Computed values

Compound, Symmetry, Case, Method, Remark, Hydrogen interstitial migration energy for three-dimensional diffusion [eV]
tetragonal Mn₃O₂F₄, P4₂/mnm, -, "r2SCAN+U (on a learned potential's structures, which DFT didn't relax again where its forces were small, with any size correction from that potential's own relaxations)", -, 1.675
La2FeGaO6, P21/c, -, "r2SCAN+U (on a learned potential's structures, which DFT didn't relax again where its forces were small, with any size correction from that potential's own relaxations)", -, 0.475
trirutile Cr₂WO₆, -, -, "r2SCAN+U (on a learned potential's structures, which DFT didn't relax again where its forces were small, with any size correction from that potential's own relaxations)", -, 1.315
Ba3GeO5, I4/mcm, "ion: H, by: interstitial, directions: 3", "r2SCAN (on a learned potential's structures, which DFT didn't relax again where its forces were small, with any size correction from that potential's own relaxations)", -, 1.287
orthorhombic SrO₃, Aea2, -, "r2SCAN (on a learned potential's structures, which DFT didn't relax again where its forces were small, with any size correction from that potential's own relaxations)", -, 0.517
Pr2Zr2O7, Fd-3m, -, "r2SCAN (on a learned potential's structures, which DFT didn't relax again where its forces were small, with any size correction from that potential's own relaxations)", -, 0.393
orthorhombic yttrium orthoaluminate, Pnma, -, "r2SCAN (on a learned potential's structures, which DFT didn't relax again where its forces were small, with any size correction from that potential's own relaxations)", -, 0.596
nordenskiöldine (CaSn(BO₃)₂), -, "ion: H, by: interstitial, directions: 3", "r2SCAN (on a learned potential's structures, which DFT didn't relax again where its forces were small, with any size correction from that potential's own relaxations)", -, 0.919
α-manganese(III) oxide, Pbca, -, "r2SCAN+U (on a learned potential's structures, which DFT didn't relax again where its forces were small, with any size correction from that potential's own relaxations)", here with no correction for the supercell's size, 0.443
monoclinic Sr₂CaWO₆, -, -, "r2SCAN (on a learned potential's structures, which DFT didn't relax again where its forces were small, with any size correction from that potential's own relaxations)", -, 0.554
tetragonal samarium vanadate, I4₁/a, -, "r2SCAN (on a learned potential's structures, which DFT didn't relax again where its forces were small, with any size correction from that potential's own relaxations)", -, 0.546
NaInGe₂O₆ pyroxene, -, -, "r2SCAN (on a learned potential's structures, which DFT didn't relax again where its forces were small, with any size correction from that potential's own relaxations)", -, 0.895